- CaY₂HfP₄ (P2/m): MVS D(E) averaged from about 0.4 eV below to about 0.4 eV above EF 0.108 states/eV per atom
- Nb₃Mo₂Ru (Cmmm): r2SCAN D(E) averaged from about 0.4 eV below to about 0.4 eV above EF 0.541 states/eV per atom
- Y₃CuAl₃Si₂ (P31m), Al-site Cd, substitution level 1/9: HSE06 D(E) averaged from about 0.4 eV below to about 0.4 eV above EF 0.342 states/eV per atom
- MgRh6Si4 (P-6m2), neutral Si-on-Rh antisite (5-fold site), 33-atom cell: PBEsol D(E) averaged from about 0.4 eV below to about 0.4 eV above EF 0.342 states/eV per atom
- hexagonal Pd2Ge (P-62m): MVS D(E) averaged from about 0.4 eV below to about 0.4 eV above EF 0.244 states/eV per atom
- Sn₃Si₃C₄Ge₂ (Cm): r2SCAN D(E) averaged from about 0.4 eV below to about 0.4 eV above EF 0.114 states/eV per atom
- Ca₆ZnAl (C2/m): HISS D(E) averaged from about 0.4 eV below to about 0.4 eV above EF 0.594 states/eV per atom
- NbCoAl₅ (P4/mmm), Co-site Ir, substitution level 1/4: optB88-vdW D(E) averaged from about 0.4 eV below to about 0.4 eV above EF 0.492 states/eV per atom
- Heusler MnCo₂Ge, Co-site Li, substitution level 1/16: PBEsol D(E) averaged from about 0.4 eV below to about 0.4 eV above EF 0.414 states/eV per atom, total spin moment ms of the cell 38 Bohr magnetons, maximum atom-resolved spin moment 3.026 Bohr magnetons
- Zr₂MoRh (Fm3̄m), neutral Mo-on-Rh antisite defect, periodic cell with 32 atoms: LDA (VWN) (remark: doubtful) D(E) averaged from about 0.4 eV below to about 0.4 eV above EF 0.889 states/eV per atom
- ZrV₂Mn (Immm): HSE06 D(E) averaged from about 0.4 eV below to about 0.4 eV above EF 0.674 states/eV per atom
- LuWO₄ (P2/c): vdW-DF-cx D(E) averaged from about 0.4 eV below to about 0.4 eV above EF 0.434 states/eV per atom
- Y8C4Bi (C2/m): r2SCAN D(E) averaged from about 0.4 eV below to about 0.4 eV above EF 0.683 states/eV per atom
- YFe₂SiP (I4mm): PBEsol D(E) averaged from about 0.4 eV below to about 0.4 eV above EF 0.659 states/eV per atom
- Y₃Cu₃AlIn₂ (Amm2): r2SCAN D(E) averaged from about 0.4 eV below to about 0.4 eV above EF 0.474 states/eV per atom
- SrMg2PtIn (I4mm), Ag substituting for In, 1 in 5: HISS D(E) averaged from about 0.4 eV below to about 0.4 eV above EF 0.419 states/eV per atom
- YRh₇ (Fm3̄m), Rh-site Pd (next to 12 Rh), substitution level 1/28: SOGGA D(E) averaged from about 0.4 eV below to about 0.4 eV above EF 1.004 states/eV per atom
- Pd6Ag2Cu3 (R-3m): MS-PBEl D(E) averaged from about 0.4 eV below to about 0.4 eV above EF 0.783 states/eV per atom
- LaPdNi₃B (P6/mmm), Ni-site Co, substitution level 1/18: WC D(E) averaged from about 0.4 eV below to about 0.4 eV above EF 0.457 states/eV per atom
- YZnGa2 (P4/mmm): vdW-DF3-opt2 D(E) averaged from about 0.4 eV below to about 0.4 eV above EF 0.367 states/eV per atom
- LaCu₂Zn₁₀ (P1̄): PBEsol D(E) averaged from about 0.4 eV below to about 0.4 eV above EF 0.336 states/eV per atom
- Ti3O4 (I4/mmm), S substituting for O (4-fold site), 1 in 20: r2SCAN+D3(BJ)-ATM D(E) averaged from about 0.4 eV below to about 0.4 eV above EF 0.392 states/eV per atom
- TiNbWN₃ (P6̄), neutral N vacancy, periodic cell with 36 atoms: r2SCAN+SOC D(E) averaged from about 0.4 eV below to about 0.4 eV above EF 0.190 states/eV per atom
- Ta2Si (I4/mcm), Zn substituting for Ta, 1 in 16: HSE06 D(E) averaged from about 0.4 eV below to about 0.4 eV above EF 0.412 states/eV per atom